Simulation summary

Si, Sb-S pair (Sb_Si–S_Si), charge-state-specific ground-state geometry
functional: HSE06
remark: a charge isn't stable at this strain
ΔE_f at +2% biaxial strain in the (001) plane, lowest-energy defect orientation, q = 0: -247 meV